Calculated properties

According to PET-OMat-S (machine-learned potential), TaNbC2 in P-6m2 has a single-crystal elastic constant C44 of 59.74 GPa.
At the DFT (PBEsol) level, a slab cut parallel to the (100) plane of RhCo (thickness ≈ 8 Å, indexed as {0001} in the underlying hexagonal cell, Ni substituted for the outermost Co) shows a mean nearest-neighbour (NN) spacing of 2.499 angstrom, a thickness excluding van der Waals radii of 6.260 angstrom and a first-neighbor distance from a substitutional site to the film's host atoms of 2.473 angstrom.
At the r2SCAN meta-GGA level, the (10-10) surface of Ni6Ge2P in P-62m (21.2 Å film) shows a WF of 4.84 eV.
At the DFT (PBEsol) level, sulfur on the bromine site (S_Br) (site 2 of 2) in monoclinic cesium tetrafluorobromate (CsBrF4) in C2/m, monoclinic (1 in every 4 substituted) shows an a-axis length of 8.871 angstrom, a unit cell dimension b of 12.13 angstrom, a length of lattice vector c of 5.578 angstrom, an average nearest-neighbor distance at the 4-coordinate dopant site of 1.788 angstrom and a lattice volume change on a per-atom basis of -1.010 %.